We ran vdW-DF-cx on Pd2Al3Sn [Pn-3m] and found that its electronic density of states near the Fermi level (within about 0.4 eV) is 0.347 states/eV per atom.

We ran HSE06 on Ba3InN [Pm-3m, #221] and found that its electronic density of states near the Fermi level (within about 0.4 eV) is 1.004 states/eV per atom and its ω_max(Γ) of the simulation cell is 265.9 cm^-1.

We ran vdW-DF-cx on ordered TiMoSe2.5Te1.5 [P3m1, #156] and found that its electronic density of states near the Fermi level (within about 0.4 eV) is 0.400 states/eV per atom.

We ran r2SCAN+SOC on ordered Cd0.25Hg0.75O [Pm-3m, #221] and found that its electronic density of states near the Fermi level (within about 0.4 eV) is 0.266 states/eV per atom.

We ran PBEsol+SOC on BaPd4O8 [R-3m] (remark: doubtful: a missing or small moment may come from starting with too little spin, or none) and found that its electronic density of states near the Fermi level (within about 0.4 eV) is 0.826 states/eV per atom.

When Ba2Cl5 [Ibam, #72] is calculated with PBEsol, the electronic density of states near the Fermi level (within about 0.4 eV) is 0.208 states/eV per atom, the Voigt–Reuss–Hill shear modulus is 17.40 GPa, the VRH-averaged elastic modulus E is 44.88 GPa, the Voigt-Reuss-Hill Poisson ratio ν_VRH is 0.290, the polycrystalline P-wave velocity is 3.839 km s⁻¹ and the shear sound speed (polycrystalline) is 2.088 km s⁻¹.

We ran HSE06+D3(BJ) on HfPt4Se9Te [P3m1, #156] (+1.6% (0001) biaxial strain) and found that its electronic density of states near the Fermi level (within about 0.4 eV) is 0.160 states/eV per atom, its strain energy per atom is 6.191 meV per atom and its avg. in-plane stress (+ = tension) is 3.095 GPa.

When Ba3HfTi2P6 [C2/m, #12] is calculated with PBEsol, the electronic density of states near the Fermi level (within about 0.4 eV) is 0.304 states/eV per atom, the Voigt–Reuss–Hill shear modulus is 40.95 GPa, the VRH-averaged elastic modulus E is 104.2 GPa, the ω_max(Γ) of the simulation cell is 320.5 cm^-1, the enthalpy of mixing ΔH_mix from the R-3m end members BaTiP2 and BaHfP2 is 8.035 meV per atom and the Voigt-Reuss-Hill Poisson ratio ν_VRH is 0.272.

We ran SCAN on ordered NbSi0.75Ge0.25S [I-42m, #121] and found that its electronic density of states near the Fermi level (within about 0.4 eV) is 0.432 states/eV per atom.

We ran PBEsol on Pb6S5 [C2/m, #12] and found that its electronic density of states near the Fermi level (within about 0.4 eV) is 0.207 states/eV per atom.

We ran HSE06 on In2Ga2N3As [Cm, #8] and found that its electronic density of states near the Fermi level (within about 0.4 eV) is 0.082 states/eV per atom.

We ran r2SCAN+SOC on IrRh3In4 [Im-3m, #229] and found that its electronic density of states near the Fermi level (within about 0.4 eV) is 0.441 states/eV per atom and its enthalpy of mixing ΔH_mix from the Pm-3m end members RhIn and IrIn is -7.350 meV per atom.

We ran OFR2 on Ti4CN [Cmmm] and found that its electronic density of states near the Fermi level (within about 0.4 eV) is 0.560 states/eV per atom.

When Ir2CoNiGe8 [I4/mmm] is calculated with PBEsol, the electronic density of states near the Fermi level (within about 0.4 eV) is 0.338 states/eV per atom, the ω_max(Γ) of the simulation cell is 240.2 cm^-1 and the enthalpy of mixing ΔH_mix from the P4/mmm end members IrCoGe4 and IrNiGe4 is -6.192 meV per atom.

When ZrSc7Bi4 [I-42m, #121] is calculated with PBEsol, the electronic density of states near the Fermi level (within about 0.4 eV) is 0.891 states/eV per atom, the Voigt–Reuss–Hill shear modulus is 35.56 GPa, the VRH-averaged elastic modulus E is 91.93 GPa, the C11 is 138.8 GPa, the C12 is 27.29 GPa and the C13 is 44.80 GPa.

We ran r2SCAN+D3(BJ) on CuAgGe4P6 [Cm, #8] and found that its electronic density of states near the Fermi level (within about 0.4 eV) is 0.104 states/eV per atom.

When Mn2CoPt9 [P-3m1, #164] is calculated with r2SCAN (remark: not the ground state), the electronic density of states near the Fermi level (within about 0.4 eV) is 0.757 states/eV per atom, the spin polarization around the Fermi energy is -4.35 %, the Voigt–Reuss–Hill shear modulus is 86.75 GPa, the VRH-averaged elastic modulus E is 231.4 GPa, the C11 is 374.2 GPa and the C12 is 169.8 GPa.

When Sc6Os3RuAu2 [I4mm, #107] is calculated with r2SCAN+SOC, the electronic density of states near the Fermi level (within about 0.4 eV) is 0.412 states/eV per atom and the enthalpy of mixing ΔH_mix from the P4/mmm end members Sc3Ru2Au and Sc3Os2Au is -1.663 meV per atom.

When SnTiPtSe6 [R3, #146] is calculated with rVV10, the electronic density of states near the Fermi level (within about 0.4 eV) is 0.426 states/eV per atom and the ω_max(Γ) of the simulation cell is 214.9 cm^-1.

We ran rev-vdW-DF2+SOC on BaSrNi2O6 [Fm-3m] (remark: doubtful) and found that its electronic density of states near the Fermi level (within about 0.4 eV) is 1.067 states/eV per atom.

We ran LDA on Sc6CoRu3Ni2 [I4mm] and found that its electronic density of states near the Fermi level (within about 0.4 eV) is 0.487 states/eV per atom.

We ran HSE06 on Zr4CN [Cmmm] and found that its electronic density of states near the Fermi level (within about 0.4 eV) is 0.433 states/eV per atom.

We ran LDA on Zr2HfNbSe8 [C2/m, #12] (+2% (100) biaxial strain) and found that its electronic density of states near the Fermi level (within about 0.4 eV) is 0.378 states/eV per atom.

When NaAg5Po2F2 [I4/mmm, #139] is calculated with HSE06, the electronic density of states near the Fermi level (within about 0.4 eV) is 0.078 states/eV per atom.

We ran LDA on Pd4Pt2Ge3 [Amm2, #38] and found that its electronic density of states near the Fermi level (within about 0.4 eV) is 0.224 states/eV per atom.

We ran r2SCAN+D3(BJ) on ZrSnPt3Se10 [P3m1, #156] (under 1.5 GPa pressure) and found that its electronic density of states near the Fermi level (within about 0.4 eV) is 0.153 states/eV per atom.

We ran r2SCAN on Au4Al2Sn3BiSb2 [I-42m, #121] (cell parameters taken from Au4In2Sn3BiSb2) and found that its electronic density of states near the Fermi level (within about 0.4 eV) is 0.395 states/eV per atom.

We ran r2SCAN on Mn4Zn3GaPb4 [Amm2, #38] (remark: not the ground state) and found that its electronic density of states near the Fermi level (within about 0.4 eV) is 0.485 states/eV per atom, its spin polarization around the Fermi energy is -30.19 % and its largest local magnetic moment (spin contribution) is 3.884 μ_B.

We ran LDA on Mg3Al3Sb3SO2 [Cm, #8] (cell parameters taken from Cd3Al3Sb3SO2) and found that its electronic density of states near the Fermi level (within about 0.4 eV) is 0.073 states/eV per atom.

We ran r2SCAN on TaMo2C3 [P-6m2, #187] and found that its electronic density of states near the Fermi level (within about 0.4 eV) is 0.383 states/eV per atom.

When Sc3SiO [Pm-3m, #221] is calculated with HSE12s, the electronic density of states near the Fermi level (within about 0.4 eV) is 0.757 states/eV per atom and the ω_max(Γ) of the simulation cell is 530.7 cm^-1.

We ran r2SCAN on Sr2IrCd [Cm, #8] and found that its electronic density of states near the Fermi level (within about 0.4 eV) is 0.591 states/eV per atom and its ω_max(Γ) of the simulation cell is 178.3 cm^-1.